1. OH-covered monoclinic HfO2(-111) (2.3 terminal OH nm⁻², 2.3 bridging OH nm⁻²), loss peak (mostly the O-H stretch of hydrogen-bonded OH bonded to two Hf) in the infrared difference spectrum (after less before, reacting groups only, field normal to the surface, 20 cm-1 line width) of the step OH* + EtSH → SEt* + H2O, supercell cross-section 1.3 nm²: r²SCAN+rVV10 (remark: such values missed their lab check in r2SCAN+rVV10; the product may have lower forms) harmonic normal-mode frequency 3111 cm⁻¹
2. β-Si3N4 (space group P63/m), Ge on N's site, on the N site with 3 Si neighbours at a mean 1.74 Å, net spin 1 μB at charge -2 and 0 μB at charge -3: DFT (r2SCAN) (remark: it has rearranged away from the named sites; one charge is never the lowest (negative U); such barriers missed their lab check, and real ones can be far lower) classical barrier for electron capture at charge state -2 (configuration-coordinate diagram) 0.20 eV, Marcus-theory energy barrier to electron capture, initial charge -2 0.19 eV, hole capture barrier from Marcus theory (initial charge state -3) 1.45 eV